Simulation summary

non-crystalline In-Zn oxide of metal composition In:Zn = 5:1, In atom (neighbours O at 2.06, 2.13, 2.27 and 2.30 Å; H at 1.82 Å; nearest metal Zn at 3.29 Å; 1.82 Å from the defect) at an O vacancy holding one H (charge -1; as H on metal; the missing O was bonded to 4 In; nearest metals In at 2.0 Å, In at 2.2 Å, In at 2.3 Å, In at 2.4 Å and Zn at 3.3 Å) by LAK ΔSCF on r2SCAN geometries (remark: not checked against measurements; a learned potential made the glass; it may ionize in a larger cell; metals trap two of the electrons, and in HSE06 such forms are almost never as stable as charge +1; without the cell's charged background, about 0.2 eV higher per unit of positive charge) → In 3d core-level shift (CLS) from the mean In binding energy in the pristine film 0.18 eV
non-crystalline Ga-Zn oxide of metal composition Ga:Zn = 2:1, O atom (of a hydroxyl; neighbours Ga at 1.84 Å (which has 4 O), Ga at 1.93 Å (5 O); H at 1.008 Å; 1.01 Å from the defect) at interstitial H (charge +1; as a hydroxyl; nearest metals Ga at 2.3 Å, Ga at 2.5 Å, Ga at 2.5 Å, Ga at 2.7 Å and Zn at 2.8 Å) by HSE06 on r2SCAN geometries (remark: such values missed their lab check; a learned potential made the glass; includes a lasting rearrangement of the glass) → ¹⁷O quadrupolar coupling constant C_Q 6.57 MHz, quadrupolar asymmetry parameter η_Q 0.36
O(2×1)/Mo(110) with threefold-hollow adsorption at θ_O = 0.5, surface O atom (bonded to 3 Mo, and to In of the adsorbate; 0.1 Å above the adsorbate-free surface's top heavy atom; one of 2 alike) beside the adsorbed product of the step InMe3 → InMe2* + Me*, coverage = 0.89/nm2 by PBEsol ΔSCF on r2SCAN+rVV10 geometries (remark: its lab check passed, but had no case like this; the product may have lower forms) → O 1s binding energy (referenced to the Fermi level, calibrated to one measured line) 530.82 eV
As2Se3 in C2/m, Pd on As's site, on the 4i site with 3 Se neighbours at a mean 2.47 Å by r2SCAN+rVV10 → nearest-neighbor Pd-Se distance (charge state +1) 2.47 Å, Pd dopant offset from the lattice site at q = +1 0.52 Å, nearest-neighbor Pd-Se distance (charge state -1) 2.51 Å, Pd dopant offset from the lattice site at q = -1 0.60 Å, nearest-neighbor Pd-Se distance (charge state -2) 2.45 Å, Pd dopant offset from the lattice site at q = -2 1.03 Å
orthorhombic dinickel silicide (Ni2Si) in Pnma, Ni randomly substituted for Si, 12.0 per 100 lattice sites, i.e. 36% of the Si sublattice, ferromagnetic initialization by GGA-PBEsol (remark: a cell changed shape, which a film might not allow) → typical nearest-neighbour Si–Si separation 2.83 Å, typical separation of Si from its nearest Ni neighbour 2.32 Å, typical nearest-neighbour Ni–Ni separation 2.40 Å
Ti(C2O4)2(OH)(H2O)⁻ (aq), octahedral, singlet, ligand bound by 4 carboxyl O; ligand, in any protonation state: oxalate by ωB97M-V/SMD//B3LYP-D4 with 12 explicit outer waters → intrinsic atomic orbital charge summed over the explicit outer waters -0.01 e
a-InGaZnO (In:Ga:Zn = 2:3:1), In atom (bonded to 5 O; 2.40 Å from the defect) at an O vacancy (charge +2; the missing O was bonded to 2 In, 1 Ga and 1 Zn; nearest metals In at 2.0 Å, Zn at 2.0 Å, In at 2.4 Å, Ga at 2.6 Å and Ga at 3.6 Å) by r²SCAN (remark: such values missed their lab check, which had only other elements; a learned potential made the glass) → ¹¹⁵In quadrupole coupling C_Q (eQV_zz/h) 342 MHz, quadrupolar asymmetry parameter η_Q 0.42
*CH3OH → *CH3O + *H on Ni2Al3(10-11) (Al-terminated) by r2SCAN+rVV10//rev-vdW-DF2 (remark: not checked against measurements) → reaction energy with each species adsorbed separately -1.53 eV
SrF2 (111) surface, reaction Sr(dmae)* + F* + Hdmae(g) → Sr(dmae)2* + HF(g) (dmae = 2-dimethylaminoethoxide) at a top Sr atom (originally bonded to 7 F), simulation cell with a 1.29 nm² cross-section parallel to the surface by HSE06-D3(BJ)//r2SCAN+rVV10 (remark: not checked against measurements; crowded by its periodic images) → reaction energy of the ligand's uptake 0.18 eV
otherwise H-covered 4H-SiC(0001) with bilayer steps, reaction H(g) + CH3* → CH4(g) (abstraction by a radical) at a surface C atom at a step's edge, a neighbouring C bears H, 2.62 nm² cell by ωB97M-V//r2SCAN+rVV10 (remark: not checked against measurements) → adsorption energy before reaction (negative if bound) 0.09 eV, reaction energy ΔE, separated reactants → adsorbed products (before desorption) -1.40 eV, energy needed to release the adsorbed product into the gas phase 0.17 eV
H⁺ release from aqueous [Cd(H3SiO4)(H2O)5]⁺ to form dissolved [Cd(H3SiO4)(OH)(H2O)4], ligand, in any protonation state: silicate by r2SCAN-D4/SMD//B3LYP-D4 with 12 explicit outer waters (remark: the same calculation in ωB97M-V/SMD missed its lab check; the method's mean absolute error on like measurements is 2.6 log units) → dissociation constant (pKa, 25 °C) 6.9
O vacancy with 2 N in place of 2 O beside it near the interface of amorphous Al2O3 on β-Ga2O3(-201), at a depth of 1.1 Å inside the β-Ga2O3, measured from interface 1 by HSE (remark: one site in one model; a metastable level; involves a charge at which two N have bonded as N2 or its anion; the defect moves or rebonds away from this site; includes a wider rearrangement of the stack; this method missed its lab check) → defect transition energy (+6/+5) measured upward from the top of the β-Ga2O3 valence band 2.00 eV, defect transition energy (+5/+4) measured upward from the top of the β-Ga2O3 valence band 1.61 eV, defect transition energy (+4/+3) measured upward from the top of the β-Ga2O3 valence band 1.94 eV
ligand-exchange pathway from SiHCl3 + SiH4 to SiH2Cl2 + SiH3Cl in the gas phase by ωB97M-V//ωB97X-D3(BJ) (remark: not checked against measurements) → reaction enthalpy ΔH_r (298 K) 8.0 kJ/mol, ΔG of reaction at 100 °C and 1 bar 1.0 kJ/mol, ΔG of reaction at 200 °C and 1 bar -0.9 kJ/mol, ΔG of reaction at 300 °C and 1 bar -2.6 kJ/mol, ΔG of reaction at 400 °C and 1 bar -4.4 kJ/mol
a-GeS2, one NH3 molecule, lowest-energy interstitial site of one cell, centre 1.3 Å from the nearest pristine host atom, shortest contact with the host N···Ge 1.98 Å by r2SCAN on r2SCAN+rVV10 geometries (remark: not checked against measurements; a learned potential made the glass) → binding energy of the dissolved species in the host (free gas as zero, negative if bound) -0.90 eV
cubic zinc-blende AlN with 6.25% of the cations substituted by Mg and 2.08% by Mo, 0 GPa, Al44Mg3MoN48 quasirandom supercell, single configuration by r2SCAN+rVV10 → average Bader charge of Al 2.49 e, average Bader charge of Mg 1.69 e, average Bader charge of Mo 2.26 e, average Bader charge of N -2.44 e
adsorbate-free monoclinic HfO2(-111), gain peak (mostly the antisymmetric deformation of CH3 bonded to N; the lower in wavenumber of 2 such) in the infrared difference spectrum (after less before, reacting groups only, field normal to the surface, 20 cm-1 line width) of the step SiMe2(NMe2)2 → SiMe2(NMe2)* + NMe2*, cell covering 1.3 square nanometres by r2SCAN+rVV10 (remark: not checked against measurements; the product may have lower forms) → per-cell gain in infrared absorption intensity, given as that of one equally tall line 4.1 km/mol
gaseous TeH(hmds), name: (bis(trimethylsilyl)amido)hydridotellurium by binary-encounter-Bethe (BEB) theory on G0W0 levels//ωB97X-D3(BJ) (remark: not checked against measurements) → total electron-impact ionization cross section at 8 eV 0.00489 Å², total electron-impact ionization cross section at 10 eV 0.833 Å², total electron-impact ionization cross section at 12 eV 2.34 Å², total electron-impact ionization cross section at 15 eV 6.39 Å², total electron-impact ionization cross section at 20 eV 14.8 Å², total electron-impact ionization cross section at 30 eV 25.9 Å²
(100) surface of MgO, initially bare, where 0.7 O per nm² are each replaced by 2 F, recoil ejection of MgF2 from the surface, outward-normal kick to the whole MgF2 group incl. shared ligands, 4 Mg-O and 5 F-Mg bonds to the surface, Mg 1.41 Å below the highest atom, 1.41 nm² cell, 0 K by r²SCAN (remark: not checked against measurements) → energy cost of removing a neutral MgF2 group with both fragment and surface held rigid 13.91 eV
low-density amorphous InGaZnO4 (mass density 4.75 g/cm³) containing an H_i defect, 168-atom supercell, sample 1 by HSE06 (relaxed in HSE06) + transition-state theory with r2SCAN prefactors (remark: a learned potential made the glass; the activation energy is too high, to judge by measurements) → log10 of the defect diffusion coefficient in cm²/s for charge state +1 at 100 °C -15.6
atomic Cl coadsorbed with a pre-existing N adlayer (3.9 atoms nm⁻²) on Si-terminated NbSi2(10-12), 1.53 nm² of surface per periodic cell by rev-vdW-DF2 (remark: the surface itself rearranges; the layer rearranges into a lower form than its reference; the search may have missed a lower arrangement of the layer) → d_min(Cl–Si), adsorbate Cl to surface Si 2.19 Å, d_min(Cl–Nb), adsorbate Cl to surface Nb 2.65 Å
bixbyite In2O3 in Ia-3, W on In's site next to a vacancy of In, charge +1, spin 1/2, on the In site with 6 O at a mean 2.18 Å and the In site with 6 O at a mean 2.19 Å, about C1 symmetry, nucleus: In with 6 O at 2.13 to 2.22 Å, 4.15 Å from the atom with the most spin by PBEsol on HSE06 geometries (remark: this charge is never the stable one) → indium-115 quadrupole coupling constant eQV_zz/h 159 MHz, spin density integrated over the atom's Voronoi cell 0.001 electrons
reaction Pt(CH3)3(Cp)* → Pt(cyclo[CCHCHCHCH])(CH3)3* + H* on Si-terminated PtSi(011) (axes b < a < c) precovered with 3.8 CH3 per nm², 1.58 nm² of surface per periodic cell by harmonic transition-state theory on r2SCAN+rVV10//rev-vdW-DF2 (remark: the same calculation in rev-vdW-DF2 missed its lab check on clean surfaces' barriers; may be too fast, as any rise to the separated fragments isn't counted) → log10 k_f(200 °C) in s⁻¹ 2.5, log10 k_f(300 °C) in s⁻¹ 4.5, log10 k_f(400 °C) in s⁻¹ 6.0, log10(s_r) at 300 °C, with s_r the reactive sticking coefficient without blocking by the layer 0.0
non-crystalline In-Zn oxide of metal composition In:Zn = 2:1, In atom (bonded to 5 O at 2.05 to 2.27 Å), defect-free, melt-quenched sample 8 by r²SCAN (remark: such values missed their lab check, which had only other elements; a learned potential made the glass) → ¹¹⁵In quadrupole coupling C_Q (eQV_zz/h) 182 MHz, quadrupolar asymmetry parameter η_Q 0.83
the first intermediate in the aqueous cleavage of the Si-N bond of SiF3-NHCH3 (a cluster model of SiCN) by F⁻, 3 further explicit waters, etchant at 1 mol/L, associative path; at this point: adduct by ωB97M-V/SMD//B3LYP-D4 → WBI(Si–N_leaving) 0.75, intrinsic atomic orbital partial charge on the central silicon atom 2.00 e, IAO charge on the leaving N -0.87 e